Calculated properties

vdW-DF-cx run on chalcopyrite CuInS2 (I-42d), -1.5% biaxial strain in the (001) plane finished: energy relative to the unstrained cell = 2.127 meV/atom, mean in-plane stress, positive in tension = -1.082 GPa
mBEEF run on TaW4 (I4/mmm, No. 139) finished: volume = 15.7 Å³/atom